DFT results

| Formula | Space group | Functional | Net magnetic moment [μB per atom] |
|---|---|---|---|
| V2NiH6 | Immm | r2SCAN | 0.0 |
| LiScTe2 | R-3m | r2SCAN | 0.0 |
| C6H2O2N4Se9S2 | C2 | HSE06+D3 | 0.0 |
| ZrCoNi2P | I-4m2 | r2SCAN+rVV10 | 0.4 |
| LaHfNbO5 | R-3m | r2SCAN | 0.0 |
| Mg3RuO5 | Imma | r2SCAN | 0.0 |
| LiMgH3 | C2/m | r2SCAN | 0.0 |
| Ca4AuSb3 | P2_1/c | r2SCAN | 0.0 |